silicon-I, v_Si-S_Si complex, charge +1, spin 1/2, about Cs symmetry, nucleus: Si with 4 Si at 2.34 to 2.38 Å, 5.91 Å from the atom with the most spin, mean of 2 alike by HSE06 hybrid DFT (remark: the isotropic part lacks core polarization) → isotropic ²⁹Si hyperfine parameter A_iso -19.3 MHz, ²⁹Si dipolar hyperfine coupling T (A∥ = a_iso + 2T) -3.38 MHz